Computed values

r²SCAN gives ZrRh2Si [Pnma] a mean atomic volume of 15.4 Å3/atom.